DFT results

r2SCAN gives an O atom (bonded to 3 In and 1 Zn; 3.99 Å from the defect) at an O vacancy holding one H (charge -1; as H on metal; the missing O was bonded to 2 Ga and 1 Zn; nearest metals Zn at 1.4 Å, Ga at 1.4 Å, Ga at 2.0 Å, Zn at 3.4 Å and Zn at 3.7 Å) in amorphous InGaZnO4 quenched at 3 K/ps (remark: such values missed their lab check; a learned potential made the glass; it may ionize in a larger cell; metals trap two of the electrons, and in HSE06 such forms are almost never as stable as charge +1) a ¹⁷O QCC (C_Q) of 1.89 MHz and an EFG asymmetry parameter η of 0.52.
r2SCAN+rVV10 gives the reaction N-H* + MoO2Cl2 → N-MoO2Cl* + HCl at a full inhibitor layer of butyltrihydroxysilane (bound by Si(nBu)(OH)3 + NH2* → SiC4H11O3* + NH3; 3.4 per nm²) on a-Si3N4 with an areal density of 4.3 per nm² for NH2 and 4.3 per nm² for NH (surface cell area 1.16 nm²) (remark: an unconfirmed saddle; one patch of a glass that a learned potential made; the slab has a lower form) a Mo–N distance between the reacting atoms in the transition state of 1.98 Å, a N–H distance between the reacting atoms in the transition state of 1.87 Å, a Mo–Cl distance between the reacting atoms in the transition state of 2.66 Å and a H–Cl distance between the reacting atoms in the transition state of 1.34 Å.
LDA on r2SCAN geometries predicts that the intrinsic-type stacking fault on the (111) plane of cubic CdTe [F-43m, No. 216] (εzz = +3% (z ∥ plane normal), enthalpy at the corresponding fixed σzz) (remark: not checked against measurements) has a fault energy per unit area of 11.3 mJ/m².
PBEsol + Landauer transport predicts that the asymmetric 41.0° grain boundary (1 -11 7)/(3 -3 1) (Σ57) in fcc Rh (remark: the same calculation in r2SCAN missed its lab check) has a specific resistance of 0.444 fΩ m², a mean probability of electron backscattering into the (1 -11 7) grain for incidence from that grain of 51.2 %, a mean probability of electron backscattering into the (3 -3 1) grain for incidence from that grain of 49.8 % and a Landauer conductance per unit cross-sectional area of 1.137 ×10¹⁵ S/m².
B2GP-PLYP-D3(BJ)//ωB97X-D3(BJ) predicts that the gas-phase dissociative electron attachment e⁻ + Mo(NtBu)2H → Mo(NtBu)H⁻ + NtBu (remark: not checked against measurements; a ground state's spin is unsure; spin-contaminated) has a 0 K thermochemical threshold energy of 4.58 eV.
LC-ωPBE-D3(BJ)/SMD//B3LYP-D4 predicts that the aqueous oxidation of the Si-Si bond of SiF3-SiH3 (a cluster model of silicon) by H2O2 (3 further explicit waters, etchant at 1 mol/L, multistep oxidation) (remark: this method missed its lab check) has a G(reactant complex) − G(separated reactants) at 25 °C of 30.1 kJ/mol, an activation free energy from the separated reactants to the first transition state (Si–O bond formation) at 25 °C of 36.3 kJ/mol, a relative Gibbs energy of intermediate 1 (adduct, 25 °C, separated reactants = 0) of 33.8 kJ/mol, a relative Gibbs energy of the adduct INT2 (25 °C, separated reactants as zero) of 30.1 kJ/mol, a Gibbs energy of the third transition state relative to the separated reactants (Si-O forms, Si-Si breaks, O-O breaks and H transfer, 25 °C) of 80.8 kJ/mol and a Gibbs free energy of the product complex relative to the separated reactants at 25 °C of -515.2 kJ/mol.
optB88-vdW//rev-vdW-DF2 predicts that the reaction MoOCl4* + B* → MoOCl3* + BCl* on the Mo(110) surface (remark: the same calculation in rev-vdW-DF2 missed its lab check; the barrier may be far too high, as the path may not begin at the reactant's lowest pose) has a transition-state energy relative to the separately adsorbed reactants of 0.72 eV.
r2SCAN+rVV10 predicts that the reaction SiMe(NMe2)3 → C7H20N3Si* + H* (by C-H scission; SiMe(NMe2)3 = tris(dimethylamino)(methyl)silane) on clean (110) surface of tungsten (surface cell area 1.13 nm²) has a Bader charge on the reacting W atom in the transition state of 0.18 e, a Bader charge on the reacting C atom in the transition state of -1.01 e and a Bader charge on the reacting H atom in the transition state of -0.08 e.
optB88-vdW//rev-vdW-DF2 gives monoclinic CuF2 [P2_1/c, No. 14] (remark: not checked against measurements; open d shells are described poorly without a U) an E_form of -1.67 eV atom⁻¹. Experimentally, it has a formation enthalpy of -1.897 eV/atom (298 K).
BEEF-vdW on rev-vdW-DF2 geometries predicts that an ordered monolayer of the sulfonic acid C8H18O3S (R-SO3H → RSO3* + ½ H2, R = octyl) on pristine (0001) facet of Co (remark: not checked against measurements; a small difference, which magnifies errors) has a ΔE_rxn per additional molecule for a coverage change from 3.17 to 3.81 nm⁻² (exothermic if negative) of -0.6 eV and a ΔE_rxn per additional molecule for a coverage change from 3.81 to 4.76 nm⁻² (exothermic if negative) of -1.6 eV.
HSE06 predicts that the point defect Ar_{i} in cubic Cu2O [Pn-3m, No. 224] (remark: this charge state isn't settled) has a distance between Ar and its nearest neighbor Cu in the 0 charge state of 2.44 Å.
B2GP-PLYP-D3(BJ)//ωB97X-D3(BJ) gives the gas-phase dissociative ionization e⁻ + ZrCl2(OH)2 → ZrCl(OH)2⁺ + Cl + 2 e⁻ (remark: not checked against measurements) a 0 K thermochemical threshold energy of 11.95 eV.
rev-vdW-DF2 gives one Al atom in Ru(10-11) (substitutional site, top surface layer) a height of Al relative to the top atomic plane of the clean surface of 0.15 Å, a Δr(Al) relative to the lattice site of 0.17 Å, a d_min(Al–Ru) of 2.65 Å, a Bader charge on Al of 1.34 e and a maximal displacement magnitude among host atoms of 0.05 Å.
r2SCAN on r2SCAN+rVV10 geometries predicts that a surface O atom (bonded to H and Si, and to Ga of the adsorbate; donating an H bond to O; 0.1 Å below the adsorbate-free surface's top heavy atom) beside the adsorbed product of the step O-H* + GaEt3 → O-GaEt2* + C2H6 on α-cristobalite SiO2(101) surface with 4.9 single silanol groups per nm² (θ = 0.61 nm⁻²) (remark: the product may have lower forms) has a ground-state partial charge on O from Bader analysis of -1.47 e and a QTAIM charge of O in the presence of the core hole, including the hole's charge of -0.89 e.
B3LYP-D4/C-PCM gives the first transition state in the aqueous cleavage of the Si-O bond of SiH-O at a corner of the cage Si4O6, whose other corners bear H (a cluster model of hydrogen silsesquioxane) by HF with H3O⁺ (3 further explicit waters, etchant at 1 mol/L, its parts already together, associative path; at this point: Si-F forms and H transfer) a Si(central)–O(leaving) bond length of 1.671 Å, a modulus of the imaginary frequency ωi of 137 cm⁻¹, a d(Si–F) of the forming bond of 2.270 Å and an angle between the incoming and leaving groups at the reaction center of 83 degrees.
PBEsol ΔSCF on r2SCAN+rVV10 geometries gives a C atom (bonded to 3 H and N; one of 2 alike) of intact adsorbed HNMe2 on bare MgO (100) substrate (θ = 0.71 nm⁻²) (remark: not checked against measurements) a core-level C 1s binding-energy shift (relative to C bonded to 3 H and N in gaseous HNMe2) of -0.57 eV.
PBEsol + Boltzmann transport with a constant mean free path predicts that YNi2Si2 [I4/mmm] (r2SCAN structure) (remark: the same calculation in r2SCAN missed its lab check; the mean Hall coefficient's sign depends on the scattering that is assumed) has an ordinary low-field Hall coefficient RH for B ∥ a at 295 K (negative for electrons) of 0.507 ×10⁻¹⁰ m³/C, a low-field ordinary Hall coefficient RH at 295 K for B ∥ c of -1.09 ×10⁻¹⁰ m³/C and an orientation-averaged normal Hall coefficient at 295 K (low field, negative for n-type conduction) of -0.024 ×10⁻¹⁰ m³/C.
HISS gives Al_Ga accompanied by added F near the interface of an a-SiO2 layer on a-InGaZnO4 (model #2) (6.4 Å into the a-InGaZnO4 from interface 1) (remark: one site in one model; the glass itself may hold the carrier; includes a wider rearrangement of the stack; an unsure charge correction; its depth differs with its charge; the same calculation in HSE06 missed its lab check) an E(+3/+2) − EV, with EV of amorphous InGaZnO4 of 0.64 eV.
scalar-relativistic Hartree-Fock predicts that the magnesium–antimony neutral-atom pair in isolation (state: lowest found, energy reference: free atoms) (remark: not checked against measurements) has an interatomic potential at 2 Å of 3.626 eV, an interatomic potential at 2.2 Å of 1.718 eV, an interatomic potential at 2.4 Å of 0.561 eV and an interatomic potential at 2.6 Å of 0.045 eV.
rev-vdW-DF2//r2SCAN+rVV10 gives the reaction O-H* + MoO2Cl2 → O-MoO2Cl* + HCl at a full inhibitor layer of butanethiol (bound by BuSH + OH* → C4H9S* + H2O; 2.7 per nm²) on non-crystalline TiO2 with 4.1 surface OH groups per square nanometer (surface cell area 1.46 nm²) (remark: not checked against measurements; an unconfirmed saddle; one patch of a glass that a learned potential made) an apparent activation energy relative to the separated reactants of -0.46 eV, an activation energy from the adsorbed state of 0.67 eV and a transition-state destabilization by the inhibitor (positive if raised), inhibited minus uninhibited surface at their respective best sites of 0.16 eV.
ωB97M-V//ωB97X-D3(BJ) gives gaseous InF3(CO) (name: carbonyltrifluoroindium) a F 2p contribution to the orbital from which the electron is removed in vertical ionisation of 96 % and a root-mean-square radius of the orbital emptied on vertical ionisation of 2.0 Å.
HSE06 predicts that the point defect Ta_{i} in diamond cubic Si (lowest-energy structure taken separately for each charge) has a relaxation volume ΔV_rel of the 0 charge state of 6.4 Å³, a strain derivative of the formation energy in charge state 0 under tensile biaxial strain in the (001) plane of -49 meV/%, a dE_f/dε for uniaxial stress ∥ [110] (ε > 0 in tension, q = 0, min. over orientations) of -29 meV/% and a maximum ∂E_form/∂ε over orientations, uniaxial tension along [110] with lateral relaxation, charge state 0 of -18 meV/%.
ωB97X-D3(BJ) gives gaseous IrOCl2⁺ (singlet, cation of: dichlorooxoiridium) an Ir-O internuclear distance of 1.612 Å, a distance between the central Ir atom and a coordinating Cl atom of 2.130 Å, a Cl–Ir–Cl angle of 109 degrees and a Cl–Ir–O angle of 126 degrees.
r2SCAN gives F on O's site in amorphous In-Ga oxide (In:Ga = 1:2) (charge -1, as a fluoride ion, with two electrons trapped near it, with F bonded to Ga at 2.00 Å, In at 2.24 Å, In at 2.27 Å) (remark: a learned potential made the glass; in a larger cell the conduction band may take its electrons) a harmonic frequency of the defect's highest localized mode with the host clamped of 396 cm⁻¹ and a QTAIM charge of that F atom of -0.81 e.
r2SCAN+rVV10 predicts that the etch step *Ga + *OH + HF(g) + HF(g) → *Ga-F + HF(g) + H2O(g) (HF turning OH into H2O, with a second HF as the proton's relay) on GaN(10-10) with coadsorbed OH (one on each surface Ga) and H (one on each surface N) (cell area 0.99 nm²) (remark: the saddle covers only a later part of the step) has a Ga-F distance at the transition state (a bond that the reaction forms) of 2.68 Å, a F-H distance at the transition state (a bond that the reaction forms) of 1.17 Å, a O-H distance at the transition state (a bond that the reaction forms) of 1.04 Å, a F-H distance at the transition state (a bond that the reaction breaks, shorter of two) of 1.10 Å, a F-H distance at the transition state (a bond that the reaction breaks, longer of two) of 1.40 Å and a scissile O–Ga bond length in the transition structure of 1.94 Å.
HSE06 predicts that a Zn atom (bonded to 4 O at 1.92 to 2.09 Å; 2.3 Å from the defect's centre; 1.9 Å into the amorphous In3GaZn2O8 from the interface) at an O vacancy with added 2 H (charge +3; spin moment 1 μB; 1.9 Å into the amorphous In3GaZn2O8 from the interface) in a stack of bilayer of a-Al2O3 on top of a-In3GaZn2O8 (remark: one small model of the interface; includes a wider rearrangement of the stack; the passivant doesn't stay bonded at the defect) has a ground-state IAO charge of Zn of 1.51 e.
LAK ΔSCF on r2SCAN geometries gives an O atom (of a hydroxyl; neighbours Zn at 2.09 Å (which has 4 O), In at 2.32 Å (5 O); H at 0.975 Å; 0.98 Å from the defect) at an O vacancy holding two H (charge +2; as one H on metal and a hydroxyl; the missing O was bonded to 3 In and 1 Zn; nearest metals Zn at 1.9 Å, In at 2.0 Å, In at 2.3 Å, In at 2.9 Å and Zn at 3.7 Å) in amorphous phase of In-Ga-Zn-O with 1:1:2 cation stoichiometry (remark: a learned potential made the glass; without the cell's charged background, about 0.2 eV higher per unit of positive charge) a core-electron binding energy shift ΔCEBE of O 1s from the O mean in the defect-free film of 1.49 eV.
r2SCAN with HSE06 band edges predicts that the point defect Ar_{i} in rhombohedral BaTiO3 [R3m, No. 160] (remark: the carriers may be the host's own; a lower state may be missing; the guest may have taken a host atom's site) has a zero-phonon line for electron capture in charge state +3 of 3.15 eV, a Franck-Condon shift dFC for capture of an electron by a center of charge +3 of 0.94 eV, a mean phonon energy of the q → q − 1 electron-capture transition with q = +3 of 90 meV, a lower-bound estimate of the Huang–Rhys parameter S for electron trapping in charge state +3 of 10.5, a classical barrier for electron capture by multiphonon emission at a center of charge +3 of 1.30 eV and an emission bandwidth at 300 K for electron capture by a center of charge +3 of 0.70 eV.
LDA gives polar orthorhombic (Pca21) ZrO2 with Nd on 6.25% of the cation sites and compensating vacancies on 1.56% of the O sites ((111) film at 0% biaxial strain, one quasi-random Zr30Nd2O63 cell, single domain, axis 1 the long one and 3 along the polarization as counted from fluorite) (remark: not checked against measurements) a piezoelectric tensor component e33 of -1.80 C/m², a piezoelectric tensor component e31 of -0.94 C/m², a piezoelectric tensor component e32 of -1.69 C/m², a piezoelectric tensor component e15 of -0.13 C/m² and a piezoelectric tensor component e24 of 0.78 C/m².
r2SCAN+rVV10 with PBEsol's Born charges and ε∞ gives (Al, V) co-doped rutile TiO2 with 1 Al and 1 V on Ti sites in 16 formula units (energetically preferred among the configurations studied, no residual stress, space group No. 8 (Cm), a ≤ b (ideal rutile host axes), monodomain at 0 K with strain held fixed) (remark: this method missed its lab check; the cell is polar, so this may be a frozen ferroelectric's response; undoped rutile TiO2 comes out much too soft) a static relative permittivity εr (lowest principal value) of 116, an intermediate principal static dielectric constant of 160 and a largest eigenvalue of the static dielectric tensor of 189.
r2SCAN+rVV10 predicts that a slab model of the monoclinic HfO2 (111) surface (P21/c, free-standing, 5 cation layers) (surface loading of 3 H2O for every 49 Å² of each face) (remark: not checked against measurements) has a cation sublattice layer spacing L1–L2 (L1 at the surface, both faces averaged) of 2.821 Å and a cation sublattice layer spacing L2–L3 (L1 at the surface, both faces averaged) of 2.815 Å.
transition-state theory with Eckart tunneling on PW6B95-D3(BJ)//ωB97X-D3(BJ) predicts that the gas-phase oxidative addition Cu(hfac) + Si2H6 → Cu(SiH3)2(hfac) (hfac: hexafluoroacetylacetonate) (remark: the same calculation in ωB97M-V missed its lab check on rates; in ωB97M-V at 300 °C it's limited by collisions, so only an upper bound; overstated, as the saddle lies below the reactants; may be far slower at low pressure) has a common logarithm of the high-pressure limiting rate coefficient in cm³ molecule⁻¹ s⁻¹ at 100 °C of -9.5, a common logarithm of the high-pressure limiting rate coefficient in cm³ molecule⁻¹ s⁻¹ at 200 °C of -9.5, a common logarithm of the high-pressure limiting rate coefficient in cm³ molecule⁻¹ s⁻¹ at 300 °C of -9.4 and a common logarithm of the high-pressure limiting rate coefficient in cm³ molecule⁻¹ s⁻¹ at 400 °C of -9.4.